First-principles data

- NiSi (Pnma), S trapped at a vacancy of Si, S next to 6 Ni and 2 Si: PBEsol on rescaled r2SCAN geometries (remark: not checked against measurements) binding energy of interstitial S to the vacancy (positive if they attract, without zero-point energy) 4.28 eV, binding energy of interstitial S to the vacancy (positive if they attract, with zero-point energy from r2SCAN) 4.29 eV
- RuSi (Pm-3m, #221), S bound to the Si vacancy, S next to 8 Ru and 5 Si: r2SCAN meta-GGA (remark: not checked against measurements; the small cell strains the interstitial, raising its energy) binding energy of interstitial S to the vacancy (positive if they attract, without zero-point energy) 4.29 eV, binding energy of interstitial S to the vacancy (positive if they attract, with zero-point energy) 4.32 eV
- Cu (Fm-3m, #225), one sulfur atom captured by a single vacancy, S next to 12 Cu: r2SCAN+rVV10 on rescaled r2SCAN geometries (remark: not checked against measurements) binding energy of interstitial S to the vacancy (positive if they attract, without zero-point energy) 3.43 eV, binding energy of interstitial S to the vacancy (positive if they attract, with zero-point energy from r2SCAN) 3.47 eV